Relaxed structures from a DFT study of interstitial O near the interface of amorphous HfO2 on monolayer MoS2

They can include metastable forms and reference structures, such as a clean host or a free molecule. Learned potentials proposed many of the starting structures, and made any amorphous part.

A periodic cell (H8Hf46Mo16O97S32, charge -2), relaxed in HSE06+D3(BJ):
199
Lattice="12.6898 0 0 0 10.9897 0 0 0 19.6023" pbc="T T T"
S 7.608 1.218 1.532
S 6.013 3.967 1.532
S 9.218 3.966 1.536
S 7.609 6.719 1.53
S 10.809 6.711 1.531
S 12.397 9.468 1.535
S 1.275 1.217 1.561
S 4.428 1.219 1.556
S 10.801 1.227 1.566
S 2.845 3.958 1.579
S 12.393 3.965 1.556
S 1.28 6.711 1.558
S 4.415 6.722 1.57
S 2.862 9.47 1.556
S 6.015 9.461 1.56
S 9.207 9.477 1.566
Mo 2.852 0.304 3.105
Mo 6.024 0.304 3.086
Mo 9.192 0.317 3.083
Mo 12.384 0.294 3.093
Mo 1.27 3.042 3.114
Mo 4.444 3.049 3.095
Mo 7.613 3.057 3.058
Mo 10.798 3.068 3.091
Mo 2.856 5.795 3.107
Mo 6.028 5.8 3.071
Mo 9.202 5.808 3.059
Mo 12.383 5.799 3.09
Mo 1.278 8.544 3.088
Mo 4.441 8.549 3.103
Mo 7.604 8.541 3.075
Mo 10.81 8.542 3.065
S 1.256 1.203 4.638
S 4.447 1.218 4.634
S 7.603 1.237 4.613
S 10.779 1.228 4.618
S 2.869 3.962 4.648
S 6.042 3.973 4.607
S 9.191 3.986 4.601
S 12.376 3.981 4.639
S 1.275 6.716 4.638
S 4.458 6.71 4.63
S 7.617 6.714 4.604
S 10.778 6.715 4.602
S 9.204 9.441 4.578
S 12.384 9.447 4.613
S 2.854 9.455 4.638
S 6.035 9.462 4.634
H 8.905 10.095 6.666
H 9.001 3.439 7.075
O 2.413 1.924 7.161
H 11.204 7.358 7.155
O 9.146 10.765 7.305
O 12.122 7.471 7.413
O 11.947 10.664 7.372
Hf 10.725 1.187 7.504
O 12.13 2.506 7.539
H 6.333 5.455 7.473
O 1.608 4.67 7.64
O 6.727 6.338 7.553
O 3.608 6.652 7.557
O 4.37 9.671 7.58
O 5.335 3.919 7.729
O 8.978 2.856 7.843
O 1.899 9.687 7.898
Hf 3.103 0.363 8.144
O 5.137 1.104 8.104
Hf 3.617 4.78 8.228
O 11.05 5.013 8.285
Hf 1.168 2.751 8.466
O 7.455 9.062 8.465
Hf 12.657 9.233 8.486
Hf 0.147 5.776 8.579
Hf 6.536 2.594 8.667
Hf 3.304 8.217 8.655
Hf 5.829 10.281 8.893
O 1.333 7.457 9.051
O 7.385 0.73 9.217
Hf 7.188 7.151 9.249
O 10.261 0.817 9.341
O 9.11 6.485 9.356
O 10.676 8.933 9.403
Hf 8.996 10.121 9.386
O 1.458 1.023 9.48
O 3.044 3.249 9.525
O 7.488 4.37 9.522
Hf 9.61 4.492 9.531
O 5.254 8.029 9.595
O 3.851 10.599 9.893
O 0.675 4.226 10.025
O 3.633 5.61 10.079
O 12.17 6.53 10.39
O 0.569 9.627 10.401
O 5.85 2.575 10.515
O 11.044 3.27 10.557
O 3.077 8.173 10.84
O 8.448 8.561 10.801
Hf 10.21 7.416 10.91
O 6.16 10.302 10.908
O 6.555 6.241 11.043
O 8.379 2.683 11.082
Hf 10.127 1.646 11.227
Hf 0.95 7.806 11.206
O 8.758 0.001 11.287
O 10.222 5.402 11.348
Hf 0.963 0.475 11.412
Hf 2.78 4.055 11.37
Hf 4.628 6.825 11.351
Hf 6.94 1.094 11.52
Hf 6.845 4.195 11.531
O 11.659 0.494 11.694
Hf 12.146 4.705 11.679
Hf 4.222 10.058 11.758
O 1.811 2.341 11.992
O 1.466 5.623 11.951
O 11.658 8.222 12.096
O 4.826 4.484 12.167
O 2.358 10.405 12.419
O 5.272 8.493 12.517
O 4.922 0.691 12.713
Hf 8.216 9.378 12.71
O 8.207 4.753 13.018
O 9.236 7.467 12.961
O 6.792 2.598 13.094
O 1.496 8.076 13.063
O 3.707 6.579 13.191
O 9.894 1.825 13.255
O 7.332 0.053 13.353
O 12.368 3.622 13.377
O 9.981 9.837 13.405
O 0.505 0.666 13.464
O 2.76 4.061 13.62
O 12.214 6.2 13.646
Hf 11.242 0.348 13.913
Hf 1.765 6.201 14.016
Hf 11.061 7.993 14.028
Hf 1.436 2.452 14.158
Hf 8.591 3.107 14.248
O 6.032 5.998 14.168
Hf 5.91 1.012 14.439
Hf 4.603 4.542 14.365
Hf 8.07 6.368 14.369
Hf 4.969 7.759 14.391
O 7.168 8.403 14.399
Hf 1.611 9.741 14.359
O 12.249 9.556 14.61
O 3.548 9.157 14.831
O 2.3 0.654 15
O 4.784 2.6 15.116
O 10.031 6.245 15.103
Hf 11.64 4.845 15.184
O 0.993 4.741 15.368
O 1.419 7.676 15.379
O 7.546 1.91 15.506
O 10.258 3.333 15.454
O 7.896 4.622 15.503
O 3.507 5.935 15.479
O 0.039 1.952 15.572
O 10.436 0.615 15.711
O 5.668 10.434 15.653
O 9.909 8.787 15.817
O 2.395 2.785 16.208
O 12.005 6.655 16.409
O 5.27 7.905 16.395
O 7.867 7.024 16.459
Hf 7.118 9.013 16.522
O 5.344 4.577 16.605
O 1.662 9.815 16.679
Hf 3.909 9.681 16.825
Hf 1.417 0.883 16.895
Hf 11.328 2.182 17.037
O 8.143 10.652 17.009
Hf 4.299 2.64 17.133
Hf 10.184 7.229 17.063
O 11.884 4.182 17.188
Hf 0.857 7.865 17.203
Hf 10.348 10.307 17.241
Hf 1.287 4.129 17.317
Hf 7.247 5.157 17.298
O 12.148 0.279 17.537
O 3.418 0.666 17.528
Hf 7.8 1.656 17.458
Hf 3.858 6.15 17.45
O 3.115 8.067 17.81
O 5.878 1.687 17.925
O 1.682 6.08 17.858
O 11.611 8.6 17.873
O 9.779 1.337 18.117
O 7.901 3.537 18.124
O 3.336 4.19 18.116
O 5.709 9.613 18.103
O 0.677 2.392 18.165
O 9.21 5.781 18.231
O 8.968 8.655 18.19
H 5.868 10.52 18.4
O 5.738 6.211 18.522
H 9.602 4.968 18.557
H 5.932 7.064 18.919
H 8.872 8.579 19.14

A periodic cell (H8Hf46Mo16O97S32, charge +2), relaxed in HSE06+D3(BJ):
199
Lattice="12.6898 0 0 0 10.9897 0 0 0 19.6023" pbc="T T T"
S 12.291 9.654 1.541
S 1.184 1.404 1.582
S 4.348 1.412 1.585
S 7.521 1.417 1.584
S 10.7 1.415 1.609
S 2.764 4.144 1.597
S 9.119 4.148 1.59
S 12.292 4.143 1.581
S 5.935 4.156 1.575
S 1.191 6.887 1.565
S 4.346 6.909 1.587
S 7.524 6.913 1.562
S 10.703 6.895 1.562
S 2.776 9.66 1.569
S 5.931 9.666 1.593
S 9.098 9.69 1.604
Mo 2.762 0.494 3.12
Mo 5.932 0.501 3.12
Mo 9.1 0.509 3.127
Mo 12.291 0.479 3.11
Mo 1.179 3.227 3.13
Mo 4.355 3.24 3.118
Mo 7.519 3.25 3.108
Mo 10.705 3.251 3.127
Mo 2.771 5.984 3.115
Mo 5.942 5.995 3.1
Mo 9.107 5.997 3.093
Mo 12.286 5.986 3.096
Mo 1.181 8.724 3.08
Mo 4.349 8.738 3.113
Mo 7.514 8.739 3.103
Mo 10.709 8.733 3.07
S 1.173 1.391 4.644
S 10.699 1.407 4.647
S 2.776 4.152 4.648
S 5.944 4.171 4.636
S 9.107 4.177 4.641
S 12.289 4.172 4.645
S 1.185 6.901 4.625
S 4.364 6.904 4.635
S 7.527 6.911 4.629
S 10.691 6.908 4.608
S 2.757 9.638 4.629
S 9.119 9.629 4.602
S 12.293 9.623 4.595
S 5.939 9.652 4.649
S 4.349 1.41 4.65
S 7.513 1.425 4.654
H 9.109 10.155 6.709
H 11.231 7.416 7.064
O 2.455 2.032 7.165
H 9.142 3.424 7.157
O 12.171 7.509 7.248
O 11.905 10.695 7.179
O 12.078 2.607 7.282
O 9.172 10.865 7.349
H 6.357 5.455 7.468
O 6.805 6.312 7.533
Hf 10.757 1.229 7.61
O 1.608 4.796 7.591
O 3.662 6.629 7.586
O 5.344 3.905 7.795
O 4.313 9.841 7.758
O 9.058 2.807 7.897
O 1.901 9.815 7.9
O 5.166 1.12 8.235
Hf 3.083 0.543 8.295
Hf 1.04 2.895 8.321
Hf 3.613 4.747 8.281
O 11.021 5.066 8.314
Hf 12.628 9.295 8.314
O 7.569 9.045 8.4
Hf 3.271 8.258 8.541
Hf 0.119 5.859 8.564
Hf 6.598 2.602 8.676
Hf 5.983 10.258 8.806
O 1.316 7.56 8.976
O 10.66 8.772 9.134
O 7.511 0.694 9.25
Hf 7.243 7.139 9.24
O 1.021 1.154 9.281
O 9.105 6.418 9.433
Hf 9.127 10.052 9.387
O 10.525 0.683 9.484
O 2.95 3.201 9.545
O 5.307 8.105 9.504
O 7.553 4.307 9.56
Hf 9.664 4.41 9.6
O 0.518 4.303 9.842
O 3.729 5.514 10.161
O 3.139 0.178 10.295
O 0.364 9.737 10.28
O 5.97 2.537 10.538
O 12.261 6.666 10.474
O 11.122 3.186 10.61
O 3.077 8.291 10.659
O 5.769 10.585 10.734
O 8.378 8.501 10.76
Hf 10.222 7.386 10.857
O 6.507 6.195 11.005
O 8.574 2.608 11.097
Hf 1.01 8.049 11.078
Hf 1.145 0.527 11.162
Hf 4.658 6.983 11.212
O 10.303 5.372 11.34
O 8.89 10.92 11.317
Hf 7.115 1.037 11.433
Hf 10.337 1.557 11.37
Hf 3.028 3.931 11.459
Hf 6.915 4.148 11.555
Hf 12.224 4.711 11.649
O 10.644 9.268 11.701
Hf 4.059 10.224 11.838
O 1.567 5.287 11.96
O 1.834 2.258 12.075
O 12.084 0.772 12.28
O 4.961 4.212 12.292
O 11.641 8.398 12.256
O 5.194 8.592 12.427
O 2.045 10.149 12.388
Hf 8.478 9.312 12.737
O 4.584 0.672 12.997
O 3.784 6.523 13.049
O 1.468 7.808 12.96
O 6.902 2.414 13.079
O 8.244 4.677 13.07
O 9.344 7.389 13.053
O 7.164 10.809 13.147
O 9.83 1.645 13.351
O 12.328 3.564 13.358
O 12.145 6.137 13.525
O 2.872 3.938 13.678
Hf 1.887 6.024 13.93
O 9.883 9.781 13.996
Hf 1.348 2.559 14.102
Hf 11.203 0.316 14.204
O 6.077 5.945 14.173
Hf 5.029 7.706 14.247
Hf 8.586 3.02 14.308
Hf 11.085 7.899 14.331
Hf 1.653 9.392 14.314
Hf 5.965 0.902 14.391
Hf 4.739 4.407 14.423
Hf 8.11 6.309 14.427
O 7.205 8.32 14.363
O 1.713 0.501 14.632
O 12.337 9.574 14.581
O 3.646 9.18 14.74
Hf 11.62 4.829 15.084
O 4.856 2.473 15.169
O 0.986 4.555 15.264
O 10.01 6.192 15.258
O 1.638 7.501 15.291
O 12.468 1.722 15.377
O 10.26 3.317 15.447
O 3.548 5.766 15.408
O 7.569 1.779 15.574
O 7.87 4.558 15.551
O 5.723 10.398 15.697
O 10.19 0.641 15.885
O 2.281 2.538 16.078
O 12.112 6.81 16.068
O 10.289 8.697 16.214
O 5.245 7.831 16.271
Hf 7.011 8.932 16.45
O 5.375 4.512 16.625
O 7.835 7.053 16.595
O 1.718 9.639 16.613
Hf 1.282 0.676 16.678
Hf 3.915 9.506 16.787
Hf 11.252 2.181 17.016
Hf 4.267 2.376 17.104
O 11.89 4.224 17.12
Hf 1.288 3.949 17.222
Hf 1.07 7.659 17.209
O 3.339 0.509 17.312
Hf 7.267 5.122 17.35
Hf 3.904 5.911 17.39
Hf 10.54 7.08 17.391
Hf 10.229 10.336 17.448
O 8.099 10.406 17.372
O 12.105 0.047 17.472
Hf 7.755 1.564 17.539
O 1.786 5.846 17.754
O 3.172 7.874 17.783
O 5.83 1.54 17.994
O 0.513 2.228 17.961
O 3.306 3.919 18.028
O 5.652 9.388 18.12
O 9.772 1.365 18.229
O 7.828 3.439 18.165
O 9.241 5.672 18.278
O 12.146 7.69 18.397
O 5.704 6.158 18.537
H 5.867 10.258 18.478
H 9.55 4.849 18.663
O 9.736 8.614 18.711
H 5.824 7.07 18.819
H 8.802 8.569 18.917

A periodic cell (H8Hf46Mo16O97S32, charge -1, net moment 1 μB), relaxed in HSE06+D3(BJ):
199
Lattice="12.6898 0 0 0 10.9897 0 0 0 19.6023" pbc="T T T"
S 7.628 1.334 1.532
S 6.036 4.078 1.536
S 9.239 4.074 1.541
S 7.628 6.831 1.524
S 10.826 6.82 1.524
S 2.884 9.588 1.549
S 12.417 9.584 1.526
S 1.295 1.332 1.559
S 4.449 1.336 1.554
S 10.821 1.344 1.566
S 2.868 4.074 1.577
S 12.41 4.075 1.556
S 1.3 6.824 1.55
S 4.439 6.841 1.566
S 6.037 9.583 1.556
S 9.228 9.598 1.552
Mo 2.872 0.42 3.101
Mo 6.046 0.421 3.085
Mo 9.214 0.431 3.081
Mo 12.403 0.407 3.089
Mo 1.29 3.157 3.111
Mo 4.466 3.164 3.094
Mo 7.634 3.171 3.062
Mo 10.819 3.179 3.097
Mo 2.878 5.912 3.101
Mo 6.048 5.916 3.068
Mo 9.221 5.92 3.056
Mo 12.403 5.912 3.083
Mo 1.298 8.659 3.078
Mo 4.463 8.668 3.097
Mo 7.627 8.658 3.065
Mo 10.829 8.655 3.052
S 1.275 1.316 4.631
S 4.466 1.333 4.632
S 7.625 1.348 4.615
S 10.799 1.334 4.624
S 2.891 4.079 4.644
S 6.061 4.091 4.608
S 9.212 4.1 4.606
S 12.399 4.096 4.638
S 1.296 6.832 4.629
S 4.479 6.83 4.625
S 7.637 6.833 4.599
S 10.798 6.831 4.592
S 2.873 9.571 4.63
S 6.059 9.576 4.628
S 9.227 9.552 4.567
S 12.403 9.555 4.602
H 8.928 10.115 6.677
H 9.083 3.413 7.064
H 11.251 7.35 7.083
O 2.436 1.898 7.161
O 9.164 10.771 7.333
O 12.152 7.462 7.397
O 11.959 10.66 7.375
Hf 10.739 1.19 7.537
O 12.151 2.5 7.545
H 6.342 5.416 7.48
O 3.624 6.633 7.547
O 1.623 4.647 7.631
O 6.735 6.299 7.575
O 4.385 9.642 7.586
O 5.348 3.896 7.732
O 9.057 2.841 7.842
O 1.91 9.661 7.904
Hf 3.119 0.332 8.133
O 5.15 1.075 8.104
Hf 3.63 4.765 8.208
O 11.062 5.008 8.265
Hf 1.19 2.73 8.455
O 7.471 9.052 8.466
Hf 12.661 9.224 8.468
Hf 0.162 5.759 8.552
Hf 6.529 2.562 8.671
Hf 3.317 8.19 8.652
Hf 5.844 10.259 8.893
O 1.344 7.434 9.054
O 7.407 0.718 9.236
Hf 7.194 7.148 9.245
O 10.316 0.781 9.391
O 9.107 6.459 9.355
O 10.684 8.905 9.403
Hf 9.013 10.107 9.397
O 1.484 1.004 9.486
O 3.06 3.229 9.519
O 7.526 4.283 9.534
Hf 9.629 4.471 9.504
O 5.261 8.012 9.602
O 3.858 10.584 9.894
O 0.675 4.204 10.006
O 3.628 5.596 10.064
O 12.176 6.505 10.375
O 0.557 9.615 10.399
O 5.856 2.543 10.526
O 11.034 3.244 10.555
O 3.082 8.141 10.842
O 8.46 8.543 10.81
Hf 10.213 7.395 10.897
O 6.176 10.277 10.906
O 6.56 6.197 11.02
O 8.391 2.631 11.172
Hf 0.95 7.786 11.174
Hf 10.147 1.616 11.274
Hf 2.79 4.04 11.341
O 10.228 5.383 11.338
Hf 4.635 6.786 11.349
O 8.786 10.963 11.306
Hf 1.031 0.449 11.402
Hf 6.947 1.065 11.532
Hf 6.854 4.161 11.53
Hf 12.14 4.688 11.644
Hf 4.239 10.015 11.744
O 11.758 0.563 11.822
O 1.46 5.586 11.942
O 1.793 2.344 12.007
O 11.662 8.187 12.1
O 4.82 4.474 12.154
O 2.362 10.326 12.413
O 5.295 8.457 12.503
O 4.921 0.637 12.724
Hf 8.244 9.362 12.724
O 8.206 4.725 13.025
O 9.24 7.448 12.972
O 6.753 2.579 13.122
O 1.491 7.998 13.053
O 3.714 6.566 13.204
O 9.904 1.778 13.306
O 7.343 0.031 13.363
O 12.331 3.582 13.358
O 10.003 9.834 13.437
O 0.598 0.625 13.527
O 2.753 4.067 13.607
O 12.203 6.157 13.659
Hf 11.261 0.342 14.011
Hf 1.764 6.134 14.001
Hf 11.048 7.963 14.025
Hf 1.341 2.592 14.134
Hf 8.56 3.062 14.248
O 6.024 5.969 14.176
Hf 1.607 9.568 14.343
Hf 5.907 0.963 14.448
Hf 4.61 4.505 14.365
Hf 8.063 6.333 14.373
Hf 4.996 7.742 14.375
O 7.17 8.367 14.406
O 12.249 9.517 14.622
O 2.15 0.632 14.836
O 3.549 9.128 14.834
O 4.73 2.537 15.09
O 10.014 6.223 15.114
Hf 11.589 4.825 15.198
O 0.954 4.621 15.326
O 1.409 7.604 15.374
O 12.626 1.839 15.528
O 7.522 1.869 15.53
O 10.227 3.304 15.467
O 7.879 4.581 15.501
O 3.458 5.841 15.481
O 5.667 10.367 15.649
O 10.353 0.564 15.756
O 9.888 8.754 15.848
O 2.315 2.698 16.171
O 11.994 6.598 16.42
O 5.246 7.844 16.391
O 7.849 6.979 16.467
Hf 7.098 8.959 16.54
O 5.319 4.517 16.575
O 1.633 9.766 16.628
Hf 3.897 9.6 16.833
Hf 1.314 0.83 16.861
Hf 11.259 2.145 17.046
Hf 4.26 2.578 17.094
Hf 10.168 7.186 17.082
O 8.103 10.597 17.073
O 11.863 4.134 17.183
Hf 0.834 7.812 17.211
Hf 1.255 4.067 17.311
Hf 7.223 5.107 17.298
Hf 10.296 10.255 17.29
O 3.365 0.601 17.372
Hf 3.825 6.081 17.438
O 12.102 0.226 17.538
Hf 7.752 1.609 17.485
O 1.65 6.014 17.84
O 3.068 8.004 17.799
O 5.814 1.635 17.91
O 11.604 8.546 17.884
O 9.739 1.309 18.142
O 0.632 2.323 18.136
O 7.854 3.488 18.136
O 3.293 4.114 18.077
O 5.672 9.54 18.111
O 9.183 5.724 18.218
O 8.959 8.593 18.224
H 5.844 10.432 18.44
O 5.695 6.125 18.51
H 9.567 4.935 18.605
H 5.887 6.936 18.984
H 8.844 8.486 19.168
